Computed values

- methyl-functionalized amorphous SiO$_{2}$ (model of SiOCH) with 2.8 Si-CH$_{3}$/nm² and 1.4 OH/nm², reaction [C7H5O2]* + Ru(EtCp)2 → EtCp* + [C7H5O2]Ru(EtCp) (Ru(EtCp)2 = bis(ethylcyclopentadienyl)ruthenium) at a full inhibitor layer of benzoic acid (bound by PhCOOH + OH* → C7H5O2* + H2O; 0.7 per nm²), 1.45 nm² of surface per supercell: HSE06-D3(BJ)//r2SCAN+rVV10 (remark: not checked against measurements; a higher saddle may lie on the way; from a constrained structure, not a true saddle; one patch of a glass that a learned potential made; the slab may have a lower form) transition-state energy (relative to the separated reactants) 3.42 eV, activation barrier (from the adsorbed state) 4.34 eV
- amorphous Al2O3 with 7.2 OH per nm², reaction [C2H3O2]* + Mo(cht)(CO)3 → [C2H3O2]Mo(cht)(CO)2* + CO (Mo(cht)(CO)3 = tricarbonyl(cycloheptatriene)molybdenum) at a full inhibitor layer of acetic acid (bound by AcOH + OH* → C2H3O2* + H2O; 5.4 per nm²), 1.11 nm² cell: r2SCAN+rVV10 (remark: not checked against measurements; an unconfirmed saddle; one patch of a glass that a learned potential made; the reference layer relaxed to a lower form; the slab has a lower form) transition-state energy (relative to the separated reactants) 0.99 eV, activation barrier (from the adsorbed state) 1.73 eV
- amorphous Si3N4 with 4.3 NH2 and 4.3 NH per nm², reaction [C4H10O3Si]H* + Hf(NMe2)4 → [C4H10O3Si]Hf(NMe2)3* + HNMe2 (Hf(NMe2)4 = tetrakis(dimethylamido)hafnium) at a full inhibitor layer of butyltrihydroxysilane (bound by Si(nBu)(OH)3 + NH2* → SiC4H11O3* + NH3; 3.4 per nm²), less one molecule per cell,, 1.16 nm² cell: ωB97M-V//r2SCAN+rVV10 (remark: not checked against measurements; an unconfirmed saddle; its edge-sharing tetrahedra may be unusually reactive; one patch of a glass that a learned potential made; the reference layer relaxed to a lower form; the slab has a lower form) transition-state energy (relative to the separated reactants) -1.24 eV, activation barrier (from the adsorbed state) 0.13 eV
- Ru(0001) (clean surface), reaction CoCp(CO)2 → C7H4CoO2* + H* (by C-H scission; CoCp(CO)2 = dicarbonyl(cyclopentadienyl)cobalt) at a full inhibitor layer of butanethiol (bound by BuSH → C4H9S* + ½ H2; 5.7 per nm²), 1.57 nm² of surface per supercell: r2SCAN+rVV10 (remark: not checked against measurements; a higher saddle may lie on the way; an unconfirmed saddle; the inhibitors move aside, over an unknown barrier) transition-state energy (relative to the separated reactants) 2.48 eV, activation barrier (from the adsorbed state) 2.88 eV, shift of the transition-state energy by the inhibitor (inhibited less uninhibited surface, each at its best site) 5.70 eV